DFT results

crystal  case  functional  bond length Al-F [Å]  shortest bond length Al-N [Å]  longest bond length Al-N [Å]  bond length Al-N (to the adsorbate) [Å]
AlN(10-10), with one F on each top Al and one H on each top N  surface Al atom (bonded to F and 3 N, and to N of the adsorbate; 1.2 Å below the adsorbate-free surface's top heavy atom) beside intact adsorbed Hf(NMe2)4, coverage 1.08 per nm²  r²SCAN+rVV10  1.82  1.93  2.05  2.16